{"compound": "In-Ga-Zn oxide (amorphous, 2:1:2 metal atomic ratio)", "system": "In atom (bonded to 5 O and 1 H; to 5 O without the defect; 2.11 Å from the defect) at an O vacancy holding one H (charge -1; as H on metal; the missing O was bonded to 3 In and 1 Ga; nearest metals Ga at 1.6 Å, In at 2.2 Å, In at 2.4 Å, In at 2.5 Å and Ga at 3.4 Å)", "method": "HSE06 on r2SCAN geometries", "remark": "such values missed their lab check, which had only other elements; a learned potential made the glass; it may ionize in a larger cell; metals trap two of the electrons, and in HSE06 such forms are almost never as stable as charge +1; includes a lasting rearrangement of the glass", "quadrupole coupling C_Q of ¹¹⁵In [MHz]": -247}
{"compound": "gas-phase dissociation GaMe(O2CH) → GaMe + O2CH", "method": "ωB97M-V//ωB97X-D3(BJ)", "remark": "not checked against measurements", "bond dissociation energy at 0 K [eV]": 3.14}